Computed values

According to r2SCAN+rVV10, cubic InNbTi2 (110) in Fm-3m, no. 225 (slab thickness = 6.9 Å) has a work function of 4.44 eV.
According to PBEsol, the (11-20) surface of Ru2RhCoAl4 in R3m (8.3 Å film) has a work function of 4.81 eV.
According to BEEF-vdW, tetragonal Ni2Co5Mn3 (110) in P4/mmm, no. 123 (slab thickness = 5.2 Å) (remark: not the ground state) has a work function of 4.67 eV.
According to HSE12s, rhombohedral Cu2PdSc4Mg (11-20) in R-3m, no. 166 (slab thickness = 11.7 Å) has a work function of 3.67 eV.
According to SG4, the (001) surface of Au5Cu4 in I4/mmm (7.3 Å film) has a work function of 4.62 eV.
At the r2SCAN level, a (100) film of Ta4Rh5 (about 8 Å thick ({110} on the underlying cubic axes), with Ru for the outermost Rh) shows a work function of 3.84 eV.
According to EV93, trigonal Ga2BaGe2 (10-11) in P-3m1, no. 164 (slab thickness = 10.0 Å) (remark: doubtful) has a work function of 2.83 eV.
At the r2SCAN level, a (10-10) film of Mn2Ge (about 14 Å thick, with Ti for the outermost Mn) (remark: doubtful) shows a work function of 3.68 eV.